Computed values

At the r²SCAN level, a (001) slab of osmium platinum phosphide (OsPtP₄) (P2₁/c) shows a surface energy of 1.02 J/m².
According to r²SCAN, ZrSi2-type hafnium disilicide has an energy of formation of -0.56 eV per atom.